We ran HSE12s on Ti$_{2}$ZnGe$_{3}$ in Amm2 and found that its density of states within about 0.2 eV of the Fermi energy is 0.371 states/eV per atom.
We ran HSE06 on Cd2Al in P-62m (remark: without LO-TO splitting) and found that its highest phonon wavenumber at q = 0 (without LO–TO splitting) is 210 cm^-1.
We ran rVV10 on In$_{2}$Se$_{5}$S in P1 and found that its average electron effective mass is 0.32 mₑ.
When BaMg$_{2}$Bi$_{2}$ in I4/mmm is calculated with LDA, the theoretical E$_{g}$ is 0.18 eV.
We ran BEEF-vdW on Mo2InGaO6 in Pm (remark: doubtful) and found that its spin polarization near the Fermi level is 83.86 %.
We ran sX-LDA on In7P4As3 in R3m and found that its theoretical minimum direct band gap is 0.434 eV.
We ran PBEsol on Fr2K2OI2 in I4/mmm and found that its lowest Γ-point phonon frequency excluding acoustic modes (imaginary reported as negative) is 26.95 cm^-1.
When VNbMoP$_{3}$ in R3 (-0.8% biaxial strain parallel to (0001)) is calculated with HSE06, the density of states within about 0.2 eV of the Fermi energy is 0.408 states/eV per atom, the strain-induced change in total energy is 1.796 meV atom⁻¹ and the average in-plane normal stress (+ tensile, − compressive) is -2.424 GPa.
We ran PBEsol on BaGeF$_{4}$ in Amm2 and found that its ε$_{s}$ is 10.4.
When In$_{3}$GaP$_{3}$As in Cm (+2.4% biaxial strain parallel to (001)) is calculated with GW (G0W0@r²SCAN), the theoretical minimum direct band gap is 0.846 eV.
When Pb$_{4}$CdS$_{4}$Se in R3m is calculated with SevenNet-l3i5 (machine-learned potential), the bulk modulus K is 48 GPa.
We ran PET-MAD-S 1.6 (machine-learned potential) on MgPbSn2Te4 in P2/m (+4.5% biaxial strain in the (001) plane) and found that its lowest Γ-point phonon frequency excluding acoustic modes (imaginary reported as negative) is -44.49 cm^-1.
When beta-selenium(IV) oxide (-1.6% biaxial strain parallel to (001)) is calculated with r²SCAN+D3(BJ), the a-axis length is 5.008 angstrom, the b lattice parameter is 4.428 angstrom, the c lattice constant is 7.544 angstrom, the density is 4.406 g/cc, the average nearest-neighbor distance is 1.684 angstrom and the minimum first-shell coordination distance d$_{min}$ of O is 1.625 angstrom. When unstrained SeO2 (selenolite, tetragonal, P42/mbc) is measured, the density is 4.161 g/cm³ (299 K, X-ray diffraction).
We ran PBEsol+D3 on Mg$_{2}$SnSiP$_{4}$ in I-4 (remark: doubtful) and found that its average electron effective mass is 0.53 mₑ.
When caesium silver bismuth chloride double perovskite (-2.4% biaxial strain parallel to (001)) is calculated with r²SCAN+D3(BJ)-ATM, the strain-induced change in total energy is 7.055 meV atom⁻¹ and the average in-plane normal stress (+ tensile, − compressive) is -1.633 GPa.
When chalcopyrite CuGaSe2 in I-42d (+2.25% biaxial strain in the (110) plane) is calculated with r²SCAN, the a-axis length is 5.629 angstrom, the c lattice constant is 11.35 angstrom, the density is 5.383 g/cc, the average nearest-neighbor distance is 2.429 angstrom, the minimum first-shell coordination distance d$_{min}$ of Se is 2.424 angstrom and the distance from Se to its farthest first-shell neighbor is 2.465 angstrom. In experiments on unstrained CuGaSe2 (chalcopyrite, I-42d), a = 5.61, c = 11 Å (298 K) and the density is 5.56 g/cm³.
We ran HSEsol on ZrAuAl in P63/mmc (-1.5% uniaxial strain along [11-20]) and found that its theoretical E$_{g}$ is 0.00 eV.
When SnHfSi2O8 in P2/m (on the lattice of SnGeSi2O8) is calculated with HSE06+BSE, the electron–hole binding energy of the lowest direct excitonic state is 0.616 eV and the index of refraction n at a wavelength of 589 nm accounting for electron-hole attraction is 1.916.
We ran PBEsol+D3(BJ) on Ba2GeSe4 in Ama2 and found that its harmonic mean of the directional hole effective masses is 0.528 mₑ.
We ran rSCAN on MgCd$_{2}$STe$_{2}$ in I-4m2 and found that its theoretical E$_{g}$ is 1.56 eV.
When Ag in Fm-3m (+1% uniaxial strain along [110]) is calculated with PBEsol, the electron-phonon mass enhancement parameter λ is 0.125 and the electron MFP at 300 K is 52.43 nm. Experiment gives unstrained Ag (Fm-3m) an electron–phonon coupling constant of 0.1 (empirical, from tunnelling, Tc and specific heat).
When half-Heusler TiNiSi is calculated with PBEsol (remark: doubtful), the average ε$_{∞}$ is 21.31 and the mean long-wavelength refractive index is 4.617.
When Zn$_{2}$SSe in P6$_{3}$mc is calculated with r²SCAN, the ΔH$_{f}$ is -0.91 eV/atom.
When TiPt$_{6}$Pd in P4/mmm (+1% biaxial strain parallel to (001)) is calculated with mTASK, the density of states within about 0.2 eV of the Fermi energy is 0.828 states/eV per atom.